## hydroxylated (101) face of α-cristobalite SiO2 with 4.9 OH nm⁻² present as single silanols, band of the skeletal bend at C bonded to three C and Ru (mixed with the skeletal bend at Ru bonded to five C and two O; the 4th highest in wavenumber of 4 such; one mode per cell) at the reacting site after the step O-H* + Ru(EtCp)(dmpd) → O-Ru(dmpd)* + EtCpH (dmpd = 2,4-dimethylpentadienyl), 1.6 nm² cell
GGA-PBEsol results
remark: such values missed their lab check in r2SCAN+rVV10; the product may have lower forms
harmonic frequency: 413 cm⁻¹

## clean AlN(10-10) surface, F atom (bonded to C; F-C 1.34 Å; one of 6 alike) of intact adsorbed octafluorocyclobutane, coverage 1.08 per nm²
r²SCAN on r²SCAN+rVV10 geometries results
remark: less sure, as electrons probably drifted into a level that the hole pulls down
net Bader charge of the core-ionized fluorine atom, core-hole charge included: 0.08 e
change in adsorbate Bader electron population from the ground state to the core-hole state (overestimates electron transfer): 0.19

## lateral H diffusion within the coincidence-lattice interface of Ir(111) on Ti-terminated TiN(111), matched at 16:13 surface cells, rotated by 13.9°, TiN strained by 0.8% and 0.8%
r²SCAN results
remark: this method missed its lab check; an idealized interface
Q = E_f + E_m along [-101] (E_f = 0 if no defect must form): 0.46 eV
Q = E_f + E_m along [1-21] (E_f = 0 if no defect must form): 0.46 eV
activation energy difference relative to bulk diffusion, along the easiest direction: 0.16 eV
ΔQ + E_seg for the direction of lowest activation energy, with ΔQ = Q_gb − Q_bulk: -0.65 eV

## O monovacancy near the interface of Al2O3-capped, In-terminated InP(001), 0.7 Å into the amorphous Al2O3 from interface 2, the lower cation-terminated (001) face of InP against Al2O3, at a site bonded to 2 Al + 1 In, Fermi level at the VBM of InP, against O2 molecules
HISS results
remark: one site in one model; not checked against measurements
E^f (q = +1): 4.99 eV
E^f (q = 0): 5.18 eV

## non-crystalline In–Ga–Zn oxide with [In]:[Ga]:[Zn] = 2:1:3, O atom (bonded to 1 In and 2 Zn at 1.90 to 2.12 Å), defect-free, quenched sample 6
r²SCAN with semicore states results
remark: such values missed their lab check; a learned potential made the glass
¹⁷O QCC (C_Q): 3.79 MHz

## Re(0001)/w-Zn0.67Mg0.33O(0001)/Re(0001) junction in short circuit, 8 cation planes thick, ordered alloy with zigzag chains of the rarer cation, hcp Re strained to fit the film, single domain
LDA on r²SCAN+rVV10 geometries results
remark: the same calculation in r2SCAN+rVV10 missed its lab check; an interface reacted; a band edge is near the Fermi level in r2SCAN+rVV10, so carriers may spill into the film; includes any change in the interface's bonding
change in the interfacial barrier E_C − E_F on ferroelectric switching (P away from minus toward the electrode): -0.77 eV

## interstitially incorporated C close to where the Al2O3 film meets the 4H-SiC(0001) substrate, 1.7 Å into the amorphous Al2O3 from interface 2, the C face, (000-1), of 4H-SiC against Al2O3, bonded to 1 Al + 2 O at charge 0, bonded to 2 Al + 1 O at charge -4
HSE results
remark: one site in one model; includes a wider rearrangement of the stack; its rebonding leaves an atom further out short of a bond; involves a charge that breaks a bond of the interface's own; the defect moves or rebonds away from this site; not converged with the cell's size; this method missed its lab check; includes rebonding
vertical charge transition level (charge 0 to -1) above the valence-band maximum of 4H-SiC: 3.55 eV
reorganization energy in the final charge state, q = 0 → -1: 2.44 eV
mass-weighted atomic displacement on charge capture or emission, ΔQ (0/-1): 12.6 amu^½ Å

## am-In2O3, O atom (neighbours In at 2.09 Å (which has 6 O), In at 2.16 Å (5 O), In at 2.19 Å (5 O), In at 2.26 Å (6 O)), defect-free, quenched sample 7
HSE06 ΔSCF on r²SCAN geometries results
remark: not checked against measurements; a learned potential made the glass
O 1s core-level binding energy shift relative to the O average in the defect-free film: 0.27 eV

## non-crystalline In–Ga–Zn oxide with [In]:[Ga]:[Zn] = 1:3:2, Zn atom (bonded to 4 O at 1.94 to 2.06 Å), defect-free, quenched sample 8
LAK on r²SCAN geometries results
remark: such values missed their lab check; a learned potential made the glass
QCC C_Q for Zn-67: -18.7 MHz

## a bilayer of GaSe-type GaInS2 (S-Ga-In-S from the bottom) on SnSe2 in AbC BaaB stacking, sites lettered from the bottom, anions in capitals, strained to a common lattice
r²SCAN+rVV10 results
remark: not checked against measurements
energy relative to AbC AccA stacking: 2.36 meV per unit cell
interlayer gap Δz between the interfacial atomic planes: 3.162 Å
Δφ (electrostatic potential in vacuum, above minus below): -358.6 mV
interlayer shear mode frequency in the rigid-layer approximation: 14.3 cm⁻¹
out-of-plane rigid-layer mode frequency: 25.9 cm⁻¹
electron transfer from the bottom layer to the top layer: 0.40 ×10¹² cm⁻²

## In-Ga-O in the amorphous phase (In:Ga at. ratio 1:5), O atom (neighbours Ga at 1.88 Å (which has 4 O), Ga at 1.88 Å (4 O), Ga at 1.94 Å (4 O)), defect-free, quenched sample 5
r²SCAN results
remark: not checked against measurements; a learned potential made the glass
initial-state O 1s core-level binding energy shift relative to the O average in the defect-free film: 0.52 eV

## vapor-phase conversion of Ru(C6H6) into RuH(C6H6)(CH3) via CH4 oxidative addition
CCSD(T)//ωB97X-D3(BJ) (ωB97X-V for some structures) results
remark: the same calculation in ωB97M-V missed its lab check on transition metals' reaction enthalpies
H(products) − H(reactants) at 298 K: -91.7 kJ/mol

## breaking of the Ge-Si bond in a cluster model of SiGe, GeH2(SiH3)-SiH3, on reaction with F⁻ in the aqueous phase, no further explicit waters, etchant at 1 mol/L, direct path with no adduct
DLPNO-CCSD(T)/CBS//B3LYP-D4 plus ωB97M-V/SMD solvation results
remark: this method missed its lab check; no saddle was found, so a constrained structure stands in for it; with so few waters the separated reactants lie too high, so the etchant seems too reactive
G(TS) − G(separated reactants) at 25 °C for forming Ge-F and breaking Ge-Si: 102.6 kJ/mol

## substitutional V on the Cu site in amorphous Cu50Ta50, mean over sites
r²SCAN results
remark: this method missed its lab check; a learned potential made the glass; only 1 site gave a value; sites were chosen for an easy hop of the host's atom
vacancy-assisted diffusion activation energy measured from the Cu self-diffusion value (difference of migration barriers, less the binding to the vacancy): 0.01 eV

## the gas-phase reaction Al(CH3CH(CH3)O)(CH3)2 + SiF(OSiH3)3 → Al(CH3CH(CH3)O)(CH3)F + Si(CH3)(OSiH3)3, second reactant: a molecular model of a fluoride; surface modeled: silica
transition-state theory with Eckart tunneling on PBE0-D3(BJ)//ωB97X-D3(BJ) results
remark: not checked against measurements; a lower saddle may exist
base-10 logarithm of the limiting high-pressure rate constant k_∞ in cm³ molecule⁻¹ s⁻¹ at 100 °C: -25.1
base-10 logarithm of the limiting high-pressure rate constant k_∞ in cm³ molecule⁻¹ s⁻¹ at 200 °C: -23.6
base-10 logarithm of the limiting high-pressure rate constant k_∞ in cm³ molecule⁻¹ s⁻¹ at 300 °C: -22.6
base-10 logarithm of the limiting high-pressure rate constant k_∞ in cm³ molecule⁻¹ s⁻¹ at 400 °C: -21.8

## 4H-carborundum, pair made of boron incorporated on the silicon sublattice and magnesium incorporated on the silicon sublattice, 4H polytype, charge -1, spin 1, on the quasi-cubic site of Si and the quasi-cubic site of Si, about C1 symmetry, nucleus: Si with 4 C at 1.88 to 1.90 Å, 1.88 Å from the atom with the most spin
DD-PBE0 on HSE06 geometries results
remark: the ground state is unsure
integrated spin magnetization in the atom's Voronoi volume: 0.008 electrons